Computed values

| crystal | space group | system | theory | remark | result |
|---|---|---|---|---|---|
| NiLaSi₂ | R3̄m, no. 166 | - | MACE-MPA-0 (machine-learned potential) | without LO-TO splitting | maximum zone-center phonon frequency (no LO-TO splitting) 315 cm⁻¹ |
| L12 Ni₃Cr | Pm3̄m, no. 221 | - | LDA | - | net magnetization 0.54 μB/atom |
| L10 PtV | - | - | OFR2 | - | average v_F 4.643 10⁵ m/s; energy relative to the Pmma phase -11.47 meV per atom |
| Ga₂ZnCa | Cmcm, no. 63 | - | SevenNet-0 (machine-learned potential) | - | G_VRH 11.47 GPa; VRH Young's modulus 31.94 GPa; Hill-averaged Poisson ratio 0.393; polycrystalline longitudinal sound velocity 3.561 km s⁻¹; isotropic aggregate V_S 1.495 km s⁻¹; Debye temperature from elastic constants 186.0 K |
| InSr₂O₄ | I4/mmm, no. 139 | - | r2SCAN | without LO-TO splitting | maximum zone-center phonon frequency (no LO-TO splitting) 700 cm⁻¹ |
| LaYPS | R3m | - | r2SCAN | - | bulk resistivity at room temperature 16.8 μΩ cm |
| InPtZrLi | F4̄3m, no. 216 | - | vdW-DF3-opt2 | - | elastic stiffness c44 93.61 GPa; Hill-averaged Poisson ratio 0.282; polycrystalline longitudinal sound velocity 4.643 km s⁻¹; isotropic aggregate V_S 2.559 km s⁻¹; Debye temperature from elastic constants 329.1 K |
| Nb2Pt3 | I4/mmm | - | PET-OMat-S (machine-learned potential) | without LO-TO splitting | maximum zone-center phonon frequency (no LO-TO splitting) 212 cm⁻¹ |
| PbCdAg₂Se₂Te₂ | Fmm2, no. 42 | - | PBEsol+D3(BJ) | doubtful: it includes the strain energy of another functional's geometry | ΔE_f -0.01 eV/atom |
| B1 beryllium oxide | - | - | MACE-MPA-0 (machine-learned potential) | - | energy difference ΔE with respect to the zincblende phase 504.0 meV per atom |
| ordered Ge₀.₆Si₀.₄ | R3̄m, no. 166 | (0001)-plane biaxial strain: +1.5% | Tersoff (force field) | - | cell volume per atom 22.0 A^3/atom |
| WCoCu | Imm2 | - | PET-OMat-S (machine-learned potential) | - | G_VRH 85.90 GPa; VRH Young's modulus 228.8 GPa; Hill-averaged Poisson ratio 0.332; polycrystalline longitudinal sound velocity 5.049 km s⁻¹; isotropic aggregate V_S 2.534 km s⁻¹; Debye temperature from elastic constants 362.9 K |
| Y₂CdSiO₆ | R3̄, no. 148 | - | sX-LDA | - | calculated bandgap 5.00 eV |
| ZrHfSi | P4/nmm, no. 129 | - | N12 | - | lowest zone-centre optic mode frequency (negative when imaginary) 105.0 cm⁻¹ |
| Hg2SSe | P-4m2 | - | LDA | - | cell volume per atom 26.4 A^3/atom |
| B₇P₂As₃Sb₂ | R3m, no. 160 | - | r2SCAN | - | crystallographic density D_x 5.011 g/cm3; ⟨d_NN⟩ 2.047 angstrom; cell parameter a 3.434 angstrom; lattice constant c 58.97 angstrom; avg. NN distance at the B site (4 neighbors) 2.106 angstrom |